Simulation summary

Within r²SCAN+D3(BJ), a neutral As-on-Sb antisite (next to 1 Al and 3 Ga) in GaAlAsSb (space group R3m) (32-atom cell, from the pure elements) is found to have an E_f of -0.52 eV. Ba2 Sr7 (space group P-3m1, trigonal) was studied in WC, where its D(E) averaged from about 0.2 eV below to about 0.2 eV above E_F equals 1.015 states/eV per atom. Al2 C4 Ta5 Ti1 (space group P-3m1, trigonal) was studied in DFT-PBEsol, where its C33 equals 376.1 GPa, its C44 equals 175.6 GPa and its VRH Poisson's ratio equals 0.220. Within DFT (r2SCAN), Cs2LiSb (space group Cmcm) is found to have a photon energy at which the absorption coefficient reaches 10 μm⁻¹ of 2.038 eV, a reflectivity at 589 nm of 33.40 %, a refractive index at 589 nm of 3.602, a 589 nm extinction coefficient of 0.673, a refractive index at 193 nm of 1.016 and a 193 nm extinction coefficient of 0.978. Within DFT-PBEsol, Fe2 Mn1 (001) (space group Fmmm, orthorhombic) (17.9 Å thick film) is found to have an average nearest-neighbor distance ⟨d_NN⟩ of 2.386 Å, a film thickness t from the outermost nuclear positions of 15.76 Å and a closest atom–atom distance of 2.375 Å. Within hybrid DFT (HSE06), a (100)-oriented film of Nb1 Zr2 (thickness ≈ 8 Å, V substituted for the outermost Nb) is found to have a theoretical energy gap of 0.00 eV. N6 Ru1 Ti3 Zr2 (space group C2/m, monoclinic) was studied in PET-OMat-S (machine-learned potential), where its formation energy per atom equals -1.37 eV/atom. Within PET-OMat-S+D3(BJ) (machine-learned potential), Bi substituting for Te (Bi_Te) (next to 1 Cd and 3 Zn) in Cd1 Se1 Te1 Zn1 (space group Pm, monoclinic) (sublattice concentration 1/8) is found to have a substitution energy of 1.74 eV. Within r²SCAN+SOC, a neutral interstitial B atom (B_i) in Ag3 Ca4 Ge1 (space group R-3m, rhombohedral) (32-atom supercell, referenced to the pure elements) (remark: doubtful: it includes the strain energy of another functional's geometry) is found to have an E_f of 1.85 eV. Al7 In6 (space group R-3m, rhombohedral) was studied in PET-MAD-S 1.6 (machine-learned potential), where its C44 equals 7.13 GPa, its VRH Poisson's ratio equals 0.417, its polycrystalline longitudinal sound velocity equals 3.599 km s⁻¹, its transverse elastic wave velocity in the polycrystal equals 1.358 km s⁻¹ and its elastic-constant Debye temperature T_D equals 167.2 K. Within r²SCAN+SOC, Au1 Ba1 Ga1 (space group P2_13, cubic) is found to have a D(E) averaged from about 0.4 eV below to about 0.4 eV above E_F of 0.370 states/eV per atom. Within DFT-PBEsol, Zn substituting for In (Zn_In) in hexagonal gadolinium indate (sublattice concentration 1/6) is found to have a unit-cell edge length a of 6.304 Å, a lattice parameter c of 12.18 Å, a mean dopant–neighbour distance over the 5 closest atoms of 2.038 Å and a per-atom volume change ΔV/V_0 of -1.816 %. A neutral vanadium monovacancy (v_V) (site 1 of 2) in Ga1 N1 V3 (space group Cmcm, orthorhombic) (supercell size: 30 atoms) was studied in HISS, where its D(E) averaged from about 0.4 eV below to about 0.4 eV above E_F equals 0.419 states/eV per atom. A neutral interstitial Cu atom (Cu_i) in Ga1 O2 P1 S2 (space group P1, triclinic) (36-atom supercell, referenced to the pure elements) was studied in SCAN+rVV10 (remark: doubtful: it includes the strain energy of another functional's geometry), where its E_f equals 2.09 eV. An atomically thin sheet of I2 S2 Zr1 (space group P-1, triclinic) (1 layer thick) was studied in PET-OMAD-S+D3(BJ) (machine-learned potential), where its energy of cleavage equals 0.43 J m-2. Se6 Sn5 (space group C2/m, monoclinic) was studied in DFT-PBEsol, where its formation energy per atom equals -0.41 eV/atom.